DFT results

La7BiTi8Sb8O48 (P312), (11-20) slab
functional: r2SCAN
E_surf: 1.93 J m⁻²

Ca2YN2 (R-3m)
functional: r2SCAN+rVV10
formation energy: -1.36 eV/atom

Fe2(TeO3)3 (Pnma)
functional: r2SCAN
shear modulus of elasticity: 35 GPa
Young modulus: 90 GPa

Si3S5 (P-1)
functional: r2SCAN+rVV10
B_0: 14 GPa

Mg3Pt8Te11 (P-3)
functional: r2SCAN
net magnetization: 0.00 μB/atom

Cs4Li3TaAs4 (I-42m)
functional: optB86b-vdW
atomic volume: 29.0 Å³ per atom

HfCl4 (P2/c)
functional: r2SCAN+rVV10
calculated density: 3.97 g cm⁻³
E_hull (compound itself excluded from the hull): -508 meV atom⁻¹
cohesive energy per atom: 4.56 eV/atom
measured: density 3.9 g/cm³, cohesive energy 4.33 eV per atom (heats of formation)

YMgB5O10 (P2_1/c)
functional: r2SCAN
net magnetization: 0.00 μB/atom

LuIn3O6 (Ia-3)
functional: HSE06
theoretical E_g^dir: 3.25 eV
calculated density: 7.66 g cm⁻³
E_hull (compound itself excluded from the hull): 31 meV atom⁻¹

Ti8TaW11N20 (Pm), (10-3) slab
functional: r2SCAN
E_surf: 2.61 J m⁻²

Ge6Si65Sb4 (R3)
functional: HSE06
formation energy: 0.04 eV/atom

Ni2TlPb2Bi4 (Pmn21), (013) surface, no spin
functional: r2SCAN
E_surf: 0.16 J m⁻²

KCa2Ta3O10 (P2_1/c)
functional: r2SCAN
B_0: 87 GPa

CsAgHg2Si2Te6 (P-1)
functional: r2SCAN+rVV10
atomic volume: 35.4 Å³ per atom

Mn5Ti(PO4)6 (P1)
functional: r2SCAN+U
formation energy: -2.42 eV/atom

Be2Ti3O8 (Cmce)
functional: r2SCAN
atomic volume: 9.4 Å³ per atom

KHf4Ta2N9 (P-1)
functional: r2SCAN
calculated density: 8.24 g cm⁻³
cohesive energy per atom: 6.87 eV/atom

Sc7Hf12TiMo4N24 (C2), (001) slab
functional: r2SCAN
E_surf: 2.71 J m⁻²

K2Pt8Ge (Amm2)
functional: PBEsol
net magnetization: 0.00 μB/atom

BiNb2S4 (Imm2)
functional: r2SCAN+rVV10
formation energy: -1.06 eV/atom

Fe5Pt4 (C2/m), (001) slab, slab: large
functional: RPBE
ΔE_O (RPBE): 1.30 eV

Ba4Zr3TeO12 (Im-3m)
functional: r2SCAN
formation energy: -3.16 eV/atom

Y4O4NF (P-3m1), (0001) slab
functional: r2SCAN+rVV10
ionisation energy: 3.89 eV

MgHg2CdS4 (I-42m)
functional: a fit to the RPA's screening (on r2SCAN's bands)
range-separation parameter: 1.21 Å⁻¹

Al13AsP10S3 (P3), (41-50) surface
functional: r2SCAN+rVV10
remark: may be polar
E_surf: 1.07 J m⁻²

KPd4CdB2 (I-42m)
functional: PBEsol
atomic volume: 19.3 Å³ per atom

LuBiO4 (P4/nbm)
functional: HSE06+D3
net magnetization: 0.00 μB/atom

BaTh2N3 (C2/m)
functional: r2SCAN
calculated density: 9.44 g cm⁻³
E_hull (compound itself excluded from the hull): 56 meV atom⁻¹
cohesive energy per atom: 6.21 eV/atom
DOS at E_F: 0.30 per eV per atom

Ba6Cu4Sc3InO10S4 (Amm2)
functional: r2SCAN
calculated density: 5.71 g cm⁻³
E_hull (compound itself excluded from the hull): 26 meV atom⁻¹
cohesive energy per atom: 5.41 eV/atom

NbCuAu7In (Cm), (20-1) slab
functional: r2SCAN
E_surf: 1.10 J m⁻²

Ge3Ir2Te3 (R-3)
functional: r2SCAN+rVV10
formation energy: -0.36 eV/atom

chalcopyrite ZnSnP2, (112) slab
functional: r2SCAN+rVV10
remark: may be polar
E_surf: 1.15 J m⁻²